{"compound": "hydroxylated (0001) slab of hexagonal La2O3 bearing 10.0 OH per square nanometer of surface", "system": "reaction O-H* + Zr(NMe2)4 → O-Zr(NMe2)3* + HNMe2 (first ligand exchange), 1.20 nm² cell", "method": "r²SCAN+rVV10", "ZPE correction to the adsorption energy of the unreacted adsorbed state [eV]": 0.02, "change in zero-point energy from the separated reactants to the separated products [eV]": 0.07}